First-principles data

Calculations on InAlPAs [Pmm2, orthorhombic] with HSE06@PBE yield a calculated lowest direct band-gap energy E_dir of 1.812 eV.